[harmonic transition-state theory on optB88-vdW//rev-vdW-DF2] dissociation H2O* → OH* + H* on the Mo(110) surface precovered with 1.1 toluene molecules per nm², 1.75 nm² surface supercell (remark: the same calculation in rev-vdW-DF2 missed its lab check on clean surfaces' barriers; any barrier to entering the layer is left out): log10 of the reaction probability per collision from the gas (300 °C, if the layer doesn't block it) = -0.2
[harmonic transition-state theory on RPBE//rev-vdW-DF2] Al(C2H5)2I* → Al(C2H5)2* + I* on the Al-terminated θ-CuAl2(001) surface: log10 of the reaction probability per collision from the gas (300 °C) = -2.6
[harmonic transition-state theory on optB88-vdW//rev-vdW-DF2] reaction Ti(CH3)2Cp2* → Ti(CH3)Cp2* + CH3* on Si-terminated C54-TiSi2(111) precovered with 13.2 H per nm², 1.82 nm² surface supercell (remark: the same calculation in rev-vdW-DF2 missed its lab check on clean surfaces' barriers; the layer has a lower arrangement that the search missed; the surface itself rearranges; counts from the reactant's rearranged layer; the top may be too high, as its layer is in a higher form than the reactant's; the search may have missed a lower arrangement of the layer; may include a further rebuilding of the surface; any barrier to entering the layer is left out; only an estimate, as no saddle converged; may be too fast, as any rise to the separated fragments isn't counted): log10 of the reaction probability per collision from the gas (300 °C, if the layer doesn't block it) = -7.0
[harmonic transition-state theory on r²SCAN+rVV10//rev-vdW-DF2] conversion of adsorbed Ru(acac)3 into adsorbed Ru(acac)2 plus adsorbed acac on Ru(10-15) covered beforehand with 5.9 CO per nm², 1.69 nm² cell, acac: acetylacetonate (remark: the same calculation in rev-vdW-DF2 missed its lab check on clean surfaces' barriers; any barrier to entering the layer is left out; may be too fast, as any rise to the separated fragments isn't counted): log10 of the reaction probability per collision from the gas (300 °C, if the layer doesn't block it) = 0.0
[harmonic transition-state theory on RPBE//rev-vdW-DF2] reaction Al(CH3)2Cl* → Al(CH3)Cl* + CH3* on Al-terminated γ-TiAl(110) precovered with 17.5 F per nm², 1.37 nm² surface supercell (remark: the layer has a lower arrangement that the search missed; the barrier may be too high, as the path starts above the reactants' lowest state; the surface itself rearranges; the search may have missed a lower arrangement of the layer; may include a further rebuilding of the surface; any barrier to entering the layer is left out; DFT didn't follow the whole path; may be too fast, as any rise to the separated fragments isn't counted): log10 of the reaction probability per collision from the gas (300 °C, if the layer doesn't block it) = -9.5
[harmonic transition-state theory on rev-vdW-DF2] surface reaction SiH4_ad → SiH3_ad + H_ad on Si-terminated WSi2(112) (tetragonal phase) in the presence of 6.4 coadsorbed Br per nm², 1.24 nm² surface supercell (remark: this method missed its lab check on clean surfaces' barriers; the layer has a lower arrangement that the search missed; the surface itself rearranges): log10 of the reaction probability per collision from the gas (300 °C, if the layer doesn't block it) = -8.8
[harmonic transition-state theory on rev-vdW-DF2] reaction Ir(C2H4)2(Cp)* → Ir(C2H4)2* + (Cp)* on Ir(211) precovered with 7.7 O per nm², 1.82 nm² surface supercell (remark: this method missed its lab check on clean surfaces' barriers; the barrier may be too high, as the path starts above the reactants' lowest state; a lower path may have been missed; any barrier to entering the layer is left out; DFT didn't follow the whole path; may be too fast, as any rise to the separated fragments isn't counted): log10 of the reaction probability per collision from the gas (300 °C, if the layer doesn't block it) = -0.6
[harmonic transition-state theory on rev-vdW-DF2] dissociation of adsorbed AlCl3 into adsorbed AlCl2 and Cl on the F-covered, Al-terminated Al3Ta(110) surface (15.1 F nm⁻²), 1.4 nm² surface supercell (remark: this method missed its lab check on clean surfaces' barriers; the surface itself rearranges; counts from the reactant's rearranged layer; the search may have missed a lower arrangement of the layer; may include a further rebuilding of the surface; any barrier to entering the layer is left out; may be too fast, as any rise to the separated fragments isn't counted): log10 of the reaction probability per collision from the gas (300 °C, if the layer doesn't block it) = 0.0
[harmonic transition-state theory on rev-vdW-DF2] the reaction Si3H8* → SiH3SiH2SiH2* + H* on Si-terminated NbSi2(10-12) precovered with 6.5 Br per nm², 1.53 nm² cell (remark: this method missed its lab check on clean surfaces' barriers; the surface itself rearranges; the layer rearranges into a higher form than its reference, and a lower one may exist; the barrier may be far too high, as the top wasn't joined to the reactant; getting through the layer probably has a higher barrier; no saddle, as the path falls straight to the products): log10 of the reaction probability per collision from the gas (300 °C, if the layer doesn't block it) = -4.7
[harmonic transition-state theory on RPBE//rev-vdW-DF2] the reaction SiH2I2* → SiHI2* + H* on Si-terminated IrSi(011) (axes b < a < c) precovered with 5.1 F per nm², 1.57 nm² cell (remark: any barrier to entering the layer is left out; the saddle is mainly another motion than the bond's breaking): log10 of the reaction probability per collision from the gas (300 °C, if the layer doesn't block it) = -10.3
[harmonic transition-state theory on optB88-vdW//rev-vdW-DF2] the reaction MoF6* → MoF5* + F* on Si-terminated tetragonal MoSi2(112) precovered with 6.5 CH3 per nm², 1.24 nm² cell (remark: the same calculation in rev-vdW-DF2 missed its lab check on clean surfaces' barriers; the layer has a lower arrangement that the search missed; the saddle has no imaginary mode on a rigid slab; the surface itself rearranges; the layer rearranges into a higher form than its reference, and a lower one may exist; may include a further rebuilding of the surface; any barrier to entering the layer is left out; the saddle is mainly another motion than the bond's breaking; may be too fast, as any rise to the separated fragments isn't counted): log10 of the reaction probability per collision from the gas (300 °C, if the layer doesn't block it) = 0.0
[harmonic transition-state theory on rev-vdW-DF2] dissociation of adsorbed SiH2I2 into SiHI2* and H* on Si-terminated NiSi2(111) bearing 7.8 CO per nm², 1.15 nm² surface supercell (remark: this method missed its lab check on clean surfaces' barriers; the layer has a lower arrangement that the search missed; the surface itself rearranges; counts from the reactant's rearranged layer; the top may be too high, as its layer is in a higher form than the reactant's; the layer is metastable): log10 of the reaction probability per collision from the gas (300 °C, if the layer doesn't block it) = -8.7
[harmonic transition-state theory on rev-vdW-DF2] dissociation of adsorbed HCOOH into adsorbed CHOH and O on the Rh(211) surface precovered with 1.7 MeCp ligands per nm², 1.78 nm² surface supercell (remark: this method missed its lab check on clean surfaces' barriers; the layer has a lower arrangement that the search missed; any barrier to entering the layer is left out): log10 of the reaction probability per collision from the gas (300 °C, if the layer doesn't block it) = -3.0
[harmonic transition-state theory on r²SCAN+rVV10//rev-vdW-DF2] AlCl3(ad) → AlCl2(ad) + Cl(ad) on Al/Sc-terminated Al3Sc(111) precovered with 16.4 × 10¹⁴ Al atoms/cm², 1.16 nm² surface supercell (remark: the same calculation in rev-vdW-DF2 missed its lab check on clean surfaces' barriers; the surface itself rearranges; may be too fast, as any rise to the separated fragments isn't counted; further bonds break past the saddle): log10 of the reaction probability per collision from the gas (300 °C) = 0.0
[harmonic transition-state theory on r²SCAN+rVV10//rev-vdW-DF2] the reaction SiH2I2* → SiHI2* + H* on Ni/Si-terminated NiSi(111) precovered with 6.9 Cl per nm², 1.16 nm² cell (remark: the same calculation in rev-vdW-DF2 missed its lab check on clean surfaces' barriers): log10 of the reaction probability per collision from the gas (300 °C, if the layer doesn't block it) = -7.4
[harmonic transition-state theory on optB88-vdW//rev-vdW-DF2] reaction Sc(Me-amd)Cp2* → Sc(CH3NC(CH3)NCH2)Cp2* + H* on Sc/Si-terminated ScSi(010) (axes c < a < b), Me-amd: N,N'-dimethylacetamidinate (remark: the same calculation in rev-vdW-DF2 missed its lab check on barriers; further bonds break past the saddle): log10 of the reaction probability per collision from the gas (300 °C) = 0.0